{"compound": "CuCd3Zn2O6", "space_group": "P3m1, No. 156", "method": "GGA-PBE", "theoretical density [g/cm^3]": 5.982, "⟨d_NN⟩ [angstrom]": 2.061, "unit-cell parameter a [angstrom]": 3.446, "unit-cell edge length c [angstrom]": 33.88, "Cu-site bond length averaged over the 4 nearest neighbours [angstrom]": 2.024}
{"compound": "TaSSe", "space_group": "P-3m1", "system": "P-3m1 order with 25% unlike pairs", "method": "PBE+D3(BJ)", "theoretical density [g/cm^3]": 8.168, "⟨d_NN⟩ [angstrom]": 2.509, "unit-cell parameter a [angstrom]": 3.362, "unit-cell edge length c [angstrom]": 24.26}
{"compound": "ordered SnS1.25Se0.75", "space_group": "Cm, No. 8", "system": "Cm order with 46% unlike pairs", "method": "PBE+D3(BJ)", "theoretical density [g/cm^3]": 5.084, "⟨d_NN⟩ [angstrom]": 2.619, "unit-cell parameter a [angstrom]": 24.45, "lattice parameter b [angstrom]": 3.734, "unit-cell edge length c [angstrom]": 6.456, "β (conventional cell) [°]": 104.9}
{"compound": "TiMoNb3Ru5", "space_group": "Pm", "method": "GGA-PBE", "theoretical density [g/cm^3]": 9.936, "⟨d_NN⟩ [angstrom]": 2.630, "unit-cell parameter a [angstrom]": 6.906, "lattice parameter b [angstrom]": 3.042, "unit-cell edge length c [angstrom]": 7.421, "β (conventional cell) [°]": 95.81}
{"compound": "Ir (iridium)", "space_group": "Fd-3m, No. 227", "method": "GGA-PBE", "theoretical density [g/cm^3]": 20.42, "⟨d_NN⟩ [angstrom]": 2.697, "unit-cell parameter a [angstrom]": 7.212, "Ir-site bond distance averaged over the first neighbor shell [angstrom]": 2.820, "measured": "Ir (fcc, Fm-3m): density 22.4 g/cm³ (293 K)"}
{"compound": "ordered In1.5Al0.5BN3", "space_group": "Cm, No. 8", "method": "r²SCAN", "theoretical density [g/cm^3]": 5.922, "⟨d_NN⟩ [angstrom]": 1.740, "unit-cell parameter a [angstrom]": 12.05, "lattice parameter b [angstrom]": 3.165, "unit-cell edge length c [angstrom]": 7.236, "β (conventional cell) [°]": 104.3}
{"compound": "BaSrHf2O6", "space_group": "Fm-3m", "system": "-1.5% biaxial strain in the (001) plane", "method": "GGA-PBEsol", "theoretical density [g/cm^3]": 8.150, "⟨d_NN⟩ [angstrom]": 2.214, "minimum first-shell distance around Sr [angstrom]": 2.880, "longest Sr bond length in the first coordination shell [angstrom]": 2.912, "strain along the (001) plane normal [%]": 0.713}
{"compound": "CdBeSeTe", "space_group": "Pmm2, No. 25", "method": "GGA-PBE", "theoretical density [g/cm^3]": 5.257, "⟨d_NN⟩ [angstrom]": 2.459, "unit-cell parameter a [angstrom]": 4.074, "lattice parameter b [angstrom]": 4.163, "unit-cell edge length c [angstrom]": 6.109, "Be-site bond length averaged over the 4 nearest neighbours [angstrom]": 2.409}
{"compound": "Ga3B3N5P", "space_group": "P3m1, No. 156", "method": "rev-vdW-DF2", "theoretical density [g/cm^3]": 3.472, "⟨d_NN⟩ [angstrom]": 1.753, "unit-cell parameter a [angstrom]": 3.036, "unit-cell edge length c [angstrom]": 20.52, "P-site bond length averaged over the 3 nearest neighbours [angstrom]": 1.753}
{"compound": "Pb3SiS8", "space_group": "R-3m", "method": "DFT-LDA", "theoretical density [g/cm^3]": 5.395, "⟨d_NN⟩ [angstrom]": 2.459, "unit-cell parameter a [angstrom]": 7.587, "unit-cell edge length c [angstrom]": 16.79, "Pb-site bond length averaged over the 6 nearest neighbours [angstrom]": 2.667}
{"compound": "MoWO5", "space_group": "I4mm", "method": "GGA-PBE", "theoretical density [g/cm^3]": 4.739, "⟨d_NN⟩ [angstrom]": 1.882, "unit-cell parameter a [angstrom]": 5.265, "unit-cell edge length c [angstrom]": 9.098, "Mo-site bond length averaged over the 5 nearest neighbours [angstrom]": 1.904}
{"compound": "Zr4S5Se3", "space_group": "Pm", "method": "PBE+D3(BJ)", "theoretical density [g/cm^3]": 4.610, "⟨d_NN⟩ [angstrom]": 2.581, "unit-cell parameter a [angstrom]": 6.357, "lattice parameter b [angstrom]": 3.675, "unit-cell edge length c [angstrom]": 11.75, "β (conventional cell) [°]": 90.29}